First-principles data

CsLaO2 in P63/mmc / r²SCAN (remark: without LO-TO splitting) / maximum zone-center phonon frequency (no LO-TO splitting) 431 cm-1
Pd5Ge in C2/m, on the lattice of Ni5Ge / MACE-MPA-0 (machine-learned potential) (remark: without LO-TO splitting) / maximum zone-center phonon frequency (no LO-TO splitting) 399 cm-1